Q: What does rev-vdW-DF2//r2SCAN+rVV10 give for the reaction AsH3(g) → AsH2* + H* (dissociative adsorption; AsH2 goes to the Si atom and H to the P atom) at the two atoms of one dimer (bare Si and bare P) on clean Si(001)-(2×1) surface (in-plane supercell area 2.36 nm²) (remark: r2SCAN+rVV10 missed its lab check on barriers; the adsorbed state is at another site)?
A: The ΔE‡ (from the adsorbed state) is 0.83 eV.

Task: estimate the ωB97M-V//r2SCAN+rVV10 result for the etch step (*O)2(*S)SiF + HF(g) → (*O)(*S)SiF2 + *OH (HF breaking the Si-O back bond; S in place of one of the site's O neighbours) on hydroxylated (101) surface of α-cristobalite SiO2 with 4.9 single silanol groups nm⁻² (1.63 nm² slab cell) (remark: r2SCAN+rVV10 missed its lab check on barriers).
Answer: barrier height measured from the adsorbed state 1.68 eV, transition state energy with respect to the separated reactants 1.04 eV and energy barrier for the back reaction 0.94 eV

Task: estimate the r2SCAN+rVV10 result for the etch step (*Ge)3GeF + HF(g) + H2O(g) → (*Ge)2GeF2 + *GeH + H2O(g) (HF breaking the Ge-Ge back bond, with H2O as the proton's relay) on H-Ge(111) surface with each top Ge atom singly terminated (A_cell = 1.25 nm²) (remark: this method missed its lab check on barriers).
Answer: barrier height ΔE‡ above the adsorbed pre-reaction complex 2.19 eV, TS energy relative to isolated reactants 1.21 eV and transition-state energy relative to the adsorbed products 1.29 eV

Task: estimate the ωB97M-V//r2SCAN+rVV10 result for the etch step (*Si)SiH2(OH) + HF(g) → *SiH + SiH2F(OH)(g) (HF breaking the last Si-Si back bond) on Si(111) capped by a monolayer of H, one on each topmost Si (1.15 nm² slab cell) (remark: r2SCAN+rVV10 missed its lab check on barriers).
Answer: barrier height measured from the adsorbed state 1.68 eV, transition state energy with respect to the separated reactants 1.28 eV and ETS − E_products(ads) 2.80 eV

Q: What does optB88-vdW//r2SCAN+rVV10 give for the reaction MoOCl4 → MoOCl3* + Cl* at a full inhibitor layer of acetylacetone (enol) (bound by Hacac → C5H7O2* + ½ H2; 3.4 per nm²) on bare TiN(100) slab (in-plane cell area 1.78 nm²) (remark: not checked against measurements; its electronic state is in doubt; the adsorbed precursor is ionized, so this holds only at about one per cell)?
A: The barrier height measured from the adsorbed state is 1.65 eV.

Task: estimate the r2SCAN+rVV10 result for the reaction C5H7O2* + H2O → Hacac + OH* at a full inhibitor layer of acetylacetone (enol) (bound by Hacac → C5H7O2* + ½ H2; 2.5 per nm²) on Ru (0001), bare (in-plane cell area 1.57 nm²) (remark: this method missed its lab check on layers' densities and losses; a higher saddle may lie on the way).
Answer: barrier height measured from the adsorbed state 0.85 eV and ETS relative to the separated reactants 0.20 eV

Task: estimate the optB88-vdW//r2SCAN+rVV10 result for the reaction Hthd → C11H19O2* + H* (by C-H scission; Hthd = 2,2,6,6-tetramethyl-3,5-heptanedione (enol)) on Mo (110), bare (in-plane cell area 1.54 nm²) (remark: r2SCAN+rVV10 missed its lab check on barriers).
Answer: barrier height measured from the adsorbed state 0.76 eV and ETS relative to the separated reactants -1.97 eV

Task: estimate the rev-vdW-DF2//r2SCAN+rVV10 result for the reaction pyrrole → NC4H4* + H* (by N-H scission) on a-HfO2 (6.7 OH/nm²) (in-plane cell area 1.19 nm²) (remark: r2SCAN+rVV10 missed its lab check on barriers; a higher saddle may lie on the way; an approximate top, which may be no true saddle; one patch of a glass that a learned potential made).
Answer: barrier height measured from the adsorbed state 0.53 eV and ETS relative to the separated reactants -0.17 eV

Task: estimate the r2SCAN+rVV10 result for the reaction MoOF4 → MoOF3* + F* on Co native oxide surface model: wurtzite CoO(0001), 5.7 OH/nm², all bridging (in-plane cell area 1.40 nm²) (remark: this method missed its lab check on barriers; a higher saddle may lie on the way; includes a rearrangement of the surface; other bonds change too).
Answer: barrier height measured from the adsorbed state 0.65 eV

Q: What does PBE0-D3(BJ) on r2SCAN+rVV10 geometries give for the reaction Al-O + H2O → Al-OH + H-O of one molecule with one Al-O bond in vitreous Al2O3 (for the bond that gave the lowest TS in the search) (remark: barely checked against measurements; a learned potential made the glass; probably about 0.2 eV too low, to judge by coupled cluster on molecules; the search is unsure in glasses with a metal)?
A: The activation energy relative to the molecule's lowest-energy state next to the bond is 0.11 eV.

Task: estimate the HSE06-D3(BJ)//r2SCAN+rVV10 result for the etch step (*Si)2Ge(OH)2 + H2O(g) → (*Si)Ge(OH)3 + *SiH (H2O breaking the Ge-Si back bond; once the site has reacted with 1 H2O) on Si0.5Ge0.5(100)-(2×1), with one H on each dimer atom (at the Ge that starts bonded to O at 1.79, O at 1.80, Si at 2.40 and Si at 2.41 Å, whose 2.41 Å bond breaks, 1.22 nm² cell) (remark: r2SCAN+rVV10 missed its lab check on barriers; one random arrangement of the alloy).
Answer: barrier height ΔE‡ above the adsorbed pre-reaction complex 1.70 eV, TS energy relative to isolated reactants 1.23 eV and energy barrier for the reverse reaction 1.13 eV

Q: What does RPBE//r2SCAN+rVV10 give for the reaction H* + H* → H2(g) (recombinative desorption) at two neighbouring atoms of a step's edge (Si-H and Si-H) on H-covered 4H-SiC(000-1) with bilayer steps (2.62 nm² cell) (remark: r2SCAN+rVV10 missed its lab check on barriers; a spin crossing wasn't calculated)?
A: The activation barrier is 2.91 eV, the barrier for the back reaction of the adsorbed products is 0.10 eV and the max(Ej − Ei) over all states i and later states j of the reaction path, including the desorbed state is 2.91 eV.